L12 TaRh3 (space group Pm-3m), Mo substituting for Ta, 1 in 8
functional: BEEF-vdW
electronic DOS in a window of about ±0.4 eV centered on the Fermi energy: 0.639 states/eV per atom

Ba2Ag2AsSb(11-20) (space group P-6m2, hexagonal), 7.0 Å film
functional: DFT-r2SCAN
IP: 3.74 eV

Ni2InSn (space group Pmm2, orthorhombic), point defect Sn(In)^× (next to 1 In, 6 Ni and 2 Sn), 24-atom cell, from the pure elements
functional: MS1
remark: doubtful: it includes the strain energy of another functional's geometry
defect formation energy: -0.11 eV

hexagonal VSi2(11-20), 9.8 Å film
functional: DFT-r2SCAN
γ_surf: 2.32 J/m2

NbWV2S8 (space group Imm2), Cl substituting for S (site 2 of 4), 1 in 16
functional: r2SCAN+D3(BJ)
electronic DOS in a window of about ±0.4 eV centered on the Fermi energy: 0.350 states/eV per atom
spin polarization P close to the Fermi level: -19.19 %
net spin magnetic moment per cell: 2.975 μB
maximum local spin moment: 0.962 μB

Tl2ZrS3 (space group P21/m), neutral Zr vacancy, 24-atom cell, from the pure elements
functional: r2SCAN-L
remark: doubtful: it includes the strain energy of another functional's geometry
defect formation energy: 7.88 eV

La4Zn3Si5 (space group P-6m2, hexagonal), point defect Hg(Zn) (site 2 of 2), 1 in 9
functional: DFT-HSE06
substitution energy E_sub: 0.30 eV

Na2CrF4(010) (space group P21/c, monoclinic), 18.7 Å film
functional: HSEsol
calculated Eg: 3.29 eV

SrMg2Zn2 (space group I4/mmm, tetragonal)
functional: TM
remark: doubtful: it includes the strain energy of another functional's geometry
formation energy: -0.09 eV per atom

Pt8Ag(10-10) (space group P-31m, trigonal), 8.3 Å film
functional: rVV10
remark: doubtful: it includes the strain energy of another functional's geometry
γ_surf: 2.13 J/m2

Ti2SiAs3 (space group P-4m2, tetragonal), point defect Ta(Ti), 1 in 8
functional: DFT-PBEsol
electronic DOS in a window of about ±0.4 eV centered on the Fermi energy: 0.328 states/eV per atom

Cs2TaI6 (space group Fm-3m), (111) surface, 13.1 Å film
functional: DFT-r2SCAN
γ_surf: 0.07 J/m2